DFT results

The (100) surface of In4GaP4As (Imm2) (6.2 Å film) was studied in r²SCAN, where its IP equals 5.2 eV.
Within LDA, the 4H-SiC (10-10) surface (5.3 Å thick hydrogen-passivated film) is found to have an IP of 5.1 eV.
Within HSE03, the Ca₂MgO₃ (100) surface (Immm) (9.7 Å thick layer) is found to have an IP of 4.5 eV.
Within HSE06+D3(BJ), an ultrathin sheet of ordered In₂S₁.₅Se₁.₅ (Pm) (1-layer) (remark: doubtful) is found to have an IP of 5.4 eV.